Calculated properties

crystal & system & functional & remark & Cl-Al separation at the saddle point (bond formed in the reaction) [Å] & Si-F separation at the saddle point (bond formed in the reaction) [Å] & interatomic Si-Cl distance in the activated complex (bond cleaved by the reaction) [Å] & interatomic F-Al distance in the activated complex (bond cleaved by the reaction) [Å] & lower bound on the imaginary frequency of the first-order saddle point [cm^-1] \\
\hline
fluorinated alpha-Al$_{2}$O$_{3}$(0001), 10.2 F/nm² & ligand transfer F* + SiCl4 → Cl* + SiFCl3, which hands Cl to a top Al atom (originally bonded to 2 O and 2 F), 1.37 nm² supercell & r2SCAN+rVV10 & the starting site has a lower form & 2.20 & 1.84 & 2.47 & 1.82 & 58 \\